Within r2SCAN+rVV10, the band of the Si-O stretch of OH bonded to Hf and Si (mixed with the motion of the slab's own bonds; one mode per cell) at the reacting site after the step B-O-H* + Hf(NMe2)4 → B-O-Hf(NMe2)3* + HNMe2 (earlier: BCl3 binds at O-H and loses Cl as HCl, then H2O replaces the grafted group's Cl with OH, releasing HCl (twice)) on α-cristobalite SiO2(101) with a single-silanol density of 4.9 nm⁻² (1.6 nm² cell) (remark: not checked against measurements; the product may have lower forms) is found to have an I_IR per cell (E ⊥ surface) of 150 km/mol.